Sc2Si2N4Se (space group Pnma); the learned potential PET-MAD, at its own relaxed structure and not DFT's; volume in a learned potential, at its own relaxed structure: 14.26 Å³ per atom; formation energy in a learned potential, at its own relaxed structures: -1.513 eV per atom; energy above rivals in a learned potential, at its own relaxed structures: 165 meV per atom
Mo4Gd4O11 (space group Pbam); r2SCAN+U; shear modulus: 59 GPa; Young's modulus: 153 GPa
Li3Mg2Mo3O8 (space group I213); r2SCAN+U; volume: 10 Å³ per atom
Cr2CAs (space group P6_3/mmc); r2SCAN meta-GGA; density: 6.64 g/cm³; energy above competing phases: 71 meV/atom; cohesive energy: 4.50 eV/atom; states at Fermi level: 0.41 per eV per atom
MoAu2Pd2Te5 (space group P-1); r2SCAN+rVV10; volume: 24 Å³ per atom
VO2 (space group Pmn21); r2SCAN+U; shear modulus: 96 GPa; Young's modulus: 253 GPa
SnZnBaSe4 (space group I-4); r2SCAN meta-GGA; volume: 31 Å³ per atom
Cu2PdSb2 (space group P2_1/m); DFT (PBEsol); density: 9.03 g/cm³; states at Fermi level: 0.35 per eV per atom
Rh2Y3Ge (space group Cmcm); r2SCAN meta-GGA; volume: 22 Å³ per atom
RhC2O5 (space group P-1); r2SCAN+rVV10; volume: 13 Å³ per atom
double perovskite CrFeLa2O6 (space group P2_1/c); r2SCAN+U; net moment: 0.2 μB per atom
SnIn2Ba2N4 (space group C2/c), spin-unpolarized; r2SCAN meta-GGA; energy of formation: -0.2 eV per atom